Calculated properties

ordered SnTe0.5Se0.5 in R3m was studied in r2SCAN+rVV10, where its reflectance (450 nm) equals 51 %, its reflectance (550 nm) equals 53 %, its reflectance (633 nm) equals 50 % and its reflectance (650 nm) equals 48 %.

Within r2SCAN meta-GGA, Ni4Zr3Ge2Si2 in Immm is found to have a nearest neighbours (Ni–Si) of 2.36 Å, a nearest neighbours (Ni–Ge) of 2.42 Å, a nearest neighbours (Zr–Ge) of 2.73 Å and a nearest neighbours (Zr–Ni) of 2.75 Å.

Within r2SCAN meta-GGA, Co9Si4B2 in I-42m is found to have a bulk modulus of 238 GPa.

Ba2YCu2InO7 in P4/mmm was studied in r2SCAN meta-GGA, where its volume equals 14.2 Å³/atom.